Task: estimate the HSE06 result for C substituting for N neighboring Mg substituting for Al (CN–MgAl) in AlN (remark: C_N–Mg_Al(+4) can rearrange into a lower defect; C_N–Mg_Al(+4) may not be converged).
Answer: transition level above valence band (+4/0) 0.86 eV and transition level below conduction band (+4/0) 4.74 eV

Q: What does HSE06 give for a Zr vacancy (VZr) in rhombohedral ordered Hf0.75Zr0.25S2 in R-3m, No. 166?
A: The transition level above valence band (+2/0) is 0.60 eV, the transition level below conduction band (+2/0) is 1.10 eV, the transition level above valence band (0/-2) is 1.14 eV, the transition level below conduction band (0/-2) is 0.56 eV, the transition level above valence band (-2/-4) is 1.52 eV and the transition level below conduction band (-2/-4) is 0.18 eV.

Task: estimate the PBE0 result for La substituting for Hf neighboring a F interstitial defect (La_Hf–F_i) in monoclinic HfO2 (remark: the host may rearrange around La_Hf–F_i(0)).
Answer: transition level above valence band (0/-2) 2.32 eV

Q: What does r2SCAN with HSE06 band edges give for Mg on Cu's site in BiCuOSe in P4/nmm?
A: The transition level above valence band (+1/0) is 1.13 eV and the transition level below conduction band (+1/0) is 0.00 eV.

Q: What does HSE06 give for P substituting for Si (PSi) in monoclinic ZnCu2SiS4 in Pc, No. 7?
A: The transition level above valence band (+1/0) is 1.81 eV, the transition level below conduction band (+1/0) is 1.24 eV, the transition level above valence band (0/-1) is 1.86 eV, the transition level below conduction band (0/-1) is 1.19 eV, the transition level above valence band (-1/-2) is 2.99 eV and the transition level below conduction band (-1/-2) is 0.07 eV.

Task: estimate the HSE06 result for Zr on Y's site in YAlF6 in Fm-3m.
Answer: transition level above valence band (+1/0) 7.22 eV, transition level below conduction band (+1/0) 2.34 eV, transition level above valence band (0/-1) 9.34 eV and transition level below conduction band (0/-1) 0.22 eV

Task: estimate the HSE06 result for an erbium atom occupying a tellurium lattice site in Sn2TeSe6 in C2/m (remark: 4f levels left out).
Answer: transition level above valence band (0/-1) 0.01 eV and transition level below conduction band (0/-1) 0.58 eV

Task: estimate the r2SCAN with HSE06 band edges result for N substituting for O (NO) in klebelsbergite (Sb4O10SH2) (4a (0.12, 0.49, 0.59)) (remark: further charges may be stable).
Answer: transition level above valence band (+1/0) 0.51 eV, transition level below conduction band (+1/0) 4.14 eV, transition level above valence band (0/-1) 0.95 eV and transition level below conduction band (0/-1) 3.70 eV